Simulation summary

We ran ωB97M-V/SMD//B3LYP-D4 with no outer waters on aqueous [Ru(C9H6NO)(H2O)4]²⁺ (octahedral, doublet, ligand bound by 1 phenolic O and 1 ring N; ligand, in any protonation state: 8-hydroxyquinolinate) and found that its Wiberg bond order from Ru to the ligand's phenolic O is 0.68, its Wiberg bond order of the Ru–N(ring) bond is 0.49, its minimum ruthenium–water Wiberg bond index is 0.26 and its highest WBI among the Ru–H2O bonds is 0.37.